formula & case & functional & remark & result \\
\hline
initially bare Al(100), after adsorbing 18.9 S per nm² & reaction H2S(g) → S(surface) + H2(g), 1.27 nm² cell & r²SCAN+rVV10 & this method missed its lab check; a rebuilt layer, which a real surface needn't reach & mean ΔE$_{rxn}$ from zero up to this coverage -1.88 eV \\
solid Cr(C6H5Cl)(CO)3 (C6H5Cl has SMILES Clc1ccccc1) & molecules packed in space group P212121, Z(primitive) = 4 & rev-vdW-DF2 & this method missed its lab check on differences between like compounds; melting and decomposition are ignored; this method overstates metal-organics' vapor pressures, on average over tenfold; this functional's sublimation energies depend on the pseudopotentials & log₁₀(P$_{sat}$/Pa) at 25 °C -1.6; log₁₀(P$_{sat}$/Pa) at 50 °C -0.2; log₁₀(P$_{sat}$/Pa) at 100 °C 1.9; log₁₀(P$_{sat}$/Pa) at 150 °C 3.6; sublimation temperature T$_{sub}$ at a vapour pressure of 1 mmHg 379 K \\